[r²SCAN] Sc5BSe4 [C2/m]: formation energy = -1.64 eV per atom
[r²SCAN] Au5Co4 [I4/mmm, no. 139]: formation energy = 0.19 eV per atom
[r²SCAN] Ni4Mo4NbP4 [I4/m, no. 87]: formation energy = -0.59 eV per atom
[r²SCAN+rVV10] Ho6RhSb2 [P-62m]: formation energy = -0.90 eV per atom
[HSE] Ruddlesden-Popper Cr2Sr3O7 [I4/mmm, no. 139]: formation energy = -2.52 eV per atom
[r²SCAN] Ga3Co2La3 [Cmcm, no. 63]: formation energy = -0.41 eV per atom
[r²SCAN+rVV10] indium monoselenide [P-3m1, no. 164]: formation energy = -0.65 eV per atom; vs measured: InSe (phase not stated): formation enthalpy = -120 kJ/mol
[r²SCAN] C15 V2Ta [Fd-3m, no. 227]: formation energy = -0.12 eV per atom
[r²SCAN] MoZrO4 [P-1, no. 2]: formation energy = -2.80 eV per atom
[r²SCAN] Ca2Zn15Ga2 [R-3m]: formation energy = -0.21 eV per atom
[r²SCAN] Ti9Ga3N6H [P-31m, no. 162], NM calculation: formation energy = -1.43 eV per atom
[r²SCAN] Nb8La3O24 [Pmm2, no. 25]: formation energy = -3.15 eV per atom
[r²SCAN] Y5Se2 [C2/c, no. 15]: formation energy = -1.04 eV per atom
[r²SCAN] PtLa4Si5O18 [P1, no. 1]: formation energy = -2.99 eV per atom
[r²SCAN+rVV10] GaPt2Mg4Si [P-6m2, no. 187]: formation energy = -0.68 eV per atom
[r²SCAN] Zn3AuSr4 [P4/mmm, no. 123]: formation energy = -0.31 eV per atom
[HSE] SrGa2O(BO3)2 [R-3c]: formation energy = -2.45 eV per atom
[r²SCAN] TiTaRu2 [Fm-3m]: formation energy = -0.61 eV per atom
[HSE06+D3] PbLi2GeS4 [I-42m, no. 121]: formation energy = -0.96 eV per atom
[r²SCAN] Be2AuZr2 [P4/mbm, no. 127]: formation energy = -0.45 eV per atom
[r²SCAN] Li5Bi [R-3m]: formation energy = -0.35 eV per atom
[r²SCAN] In2Mg5 [Ibam, no. 72]: formation energy = -0.12 eV per atom
[r²SCAN+rVV10] Mg3SeS2 [P-3m1, no. 164]: formation energy = -1.61 eV per atom
[r²SCANh] Sr16Ge16O47S [I4/mmm]: formation energy = -2.38 eV per atom